Calculated properties

1. Na_Zn at the 180° (21-30) domain wall in wurtzite ZnO, an IDB* with a kink every 2½ cells, whose step moves those kinks, charge -1, one defect per 89 Å² of wall: LDA on r2SCAN+rVV10 geometries (remark: not checked against measurements) barrier for the same area of wall without the defect 0.524 eV
2. TaSi2 in P6222, No. 180, freestanding 1.07-nm-diameter nanowire oriented along the [2-1-10] direction, 30 atoms per repeat, as Ta10Si20: r2SCAN meta-GGA share of the bulk's bonds lost in the ideal cut (bonds of up to 3.13 Å) 23 %, share of undercoordinated atoms in the ideal cut 73 %
3. NiSi2 in Fm-3m, No. 225, Cu interstitial (Cu_i): r2SCAN meta-GGA (remark: not checked against measurements) solution energy (against bulk Cu) 2.44 eV
4. PtAl2 in Fm-3m, No. 225, W substitutional on Al (WAl), rich limits set by the pure elements or spontaneous vacancies, ignoring other compounds: optB86b-vdW on r2SCAN geometries (remark: not checked against measurements) solution energy (Pt-rich, W from bulk W) 1.39 eV, solution energy (Al-rich, W from bulk W) 2.72 eV
5. Ga3AlP4 in P-43m, Mn on Ga's site, an ordered alloy, with the pure elements as reservoirs: r2SCAN with HSE06 band edges (remark: not checked against measurements) formation energy with Fermi level in mid gap 0.51 eV, most stable charge with Fermi level in mid gap -1 e
6. AlSb (F-43m) at a substitutional Be doping level of 5.4×10²⁰ cm⁻³ (Al-site dopant fraction x = 3.12%), periodic array of neutral dopants, at the undoped r2SCAN+rVV10 lattice, no spin-orbit coupling: HSE06 on r2SCAN geometries (remark: not checked against measurements) number of free holes per dopant 1, calculated band gap of the undoped host 1.739 eV
7. H transfer to the surface (SiH2I2* → SiHI2* + H*) on the Si-terminated (112) slab of tetragonal MoSi2 with a preadsorbed F layer of 14.5 atoms nm⁻², 1.24 nm² cell: rev-vdW-DF2 (remark: this method missed its lab check on clean surfaces' barriers; the layer has a lower arrangement that the search missed; the surface itself rearranges; the layer rearranges into a higher form than its reference, and a lower one may exist; may include a further rebuilding of the surface) energy of the transition state relative to the gas-phase reactant 0.86 eV
8. α-cristobalite SiO2(101) with 4.9 single silanols per nm², reaction O-TaCl4* + H2 → O-TaHCl3* + HCl (co-reactant's ligand exchange; following O-H* + TaCl5 → O-TaCl4* + HCl; the grafted Ta is bonded to one O and one OH of the surface), 1.63 nm² cell: HSE06-D3(BJ)//r2SCAN+rVV10 with a ωB97M-V cluster correction (remark: r2SCAN+rVV10 missed its lab check on barriers) activation barrier (from the adsorbed state) 1.39 eV, transition-state energy (relative to the separated reactants) 1.29 eV, reverse barrier (from the adsorbed products) 0.34 eV, overall barrier (largest rise from any state to a later one, desorption included) 1.39 eV
9. Si(NH2)2(OH)-NH2 + HO2⁻ (O-O intact) in aqueous solution, Si-N bond cleavage (silicon nitride cluster model), 3 further explicit waters, etchant at 1 mol/L, associative path: LC-ωPBE-D3(BJ)/SMD//B3LYP-D4 (remark: this method missed its lab check) Gibbs energy of the reactant complex relative to the separated reactants (25 °C) 4.2 kJ/mol, Gibbs energy of the first transition state relative to the separated reactants (Si-O forms, 25 °C) 40.6 kJ/mol, Gibbs energy of the first intermediate relative to the separated reactants (adduct, 25 °C) 20.3 kJ/mol, Gibbs energy of the second transition state relative to the separated reactants (H transfer, 25 °C) 30.8 kJ/mol, Gibbs energy of the second intermediate relative to the separated reactants (adduct, 25 °C) 9.1 kJ/mol, Gibbs energy of the third transition state relative to the separated reactants (H transfer, 25 °C) 12.9 kJ/mol
10. lone Co adatom on stepped Ir(111) at the B step (triangular microfacet): transition-state theory on PBEsol with r2SCAN+rVV10's prefactor (remark: the same calculation in r2SCAN+rVV10 missed its lab check on barriers) rate per path of hopping on the terrace (25 °C) 1.3e+07 s⁻¹, rate per path of hopping on the terrace (100 °C) 1.5e+08 s⁻¹, rate per path of hopping on the terrace (250 °C) 2.3e+09 s⁻¹, rate per path of hopping on the terrace (400 °C) 1.1e+10 s⁻¹
11. amorphous 1:3:6 indium-gallium-zinc oxide, Ga atom (bonded to 4 O; 2.74 Å from the defect) at interstitial H (charge -1; as a hydroxyl; nearest metals Zn at 2.3 Å, Zn at 2.5 Å, Ga at 2.6 Å, Ga at 2.6 Å and Zn at 2.7 Å): r2SCAN meta-GGA (remark: such values missed their lab check; a learned potential made the glass; it may ionize in a larger cell; metals trap two of the electrons, and in HSE06 such forms are almost never as stable as charge +1; the sign means little, as η is near 1) quadrupole coupling C_Q of ⁷¹Ga -8.8 MHz, field-gradient asymmetry η 0.95
12. pristine hexagonal La2O3(0001), reaction LaCl3* + PMe3(g) → LaCl3(PMe3)* at a top La atom (originally bonded to 6 O), 1.20 nm² cell: ωB97M-V//r2SCAN+rVV10 (remark: not checked against measurements; a state may be metastable) reaction energy of the ligand's uptake -0.46 eV
13. Ge-I, In-vacancy complex (InGe–VGe), net spin 1 μB at charge -2 and 0 μB at charge -3: DD-r2SCAN (remark: it has rearranged away from the named sites; depends on the cell's size; such values missed their lab check) vertical emission energy if radiative (electron capture at charge -2) 0.11 eV, vertical photoionization energy (electron release from charge -3) 0.16 eV, vertical emission energy if radiative (hole capture at charge -3) 0.55 eV, vertical photoionization energy (hole release from charge -2) 0.59 eV
14. gaseous SiMe2(NHtBu), name: (tert-butylamido)dimethylsilicon: binary-encounter-Bethe (BEB) theory on G0W0 levels//ωB97X-D3(BJ) (remark: this method missed its lab check) peak total electron-impact ionization cross section 24.7 Å²
15. baddeleyite-type HfO2, Nb-O pair (Nb_Hf–O_i), charge -2, spin 1/2, about C1 symmetry, nucleus: Hf with 7 O at 2.03 to 2.33 Å, 3.41 Å from the atom with the most spin: HSE06 hybrid DFT (remark: hardly checked against measurements for such a metal; the isotropic part lacks core polarization) isotropic ¹⁷⁷Hf hyperfine coupling a 9.81 MHz, axial ¹⁷⁷Hf hyperfine coupling b (A∥ = a + 2b) 0.38 MHz
16. CdTe (F-43m) at a substitutional Cu doping level of 4.5×10²⁰ cm⁻³ (Cd-site dopant fraction x = 3.12%), periodic array of neutral dopants, at the undoped r2SCAN+rVV10 lattice, no spin-orbit coupling: r2SCAN meta-GGA (remark: not checked against measurements) number of free holes per dopant 1